1. BaKF3 [No. 221]: DFT-PBEsol (remark: doubtful) hole effective mass m_h* harmonically averaged over directions 1.698 mₑ
2. rock-salt SrSe, +1.2% uniaxial strain along [001]: revPBE hole effective mass m_h* harmonically averaged over directions 0.435 mₑ